Simulation summary

According to r2SCAN, hexagonal Nb4InSiC2 (space group #187) has a D_calc of 7.510 g/cm^3, an average distance from each atom to its closest neighbor of 2.359 angstrom, a unit-cell parameter a of 3.206 angstrom, a c-axis lattice parameter of 13.38 angstrom and a Si-site bond length averaged over the 12 nearest neighbours of 2.929 angstrom.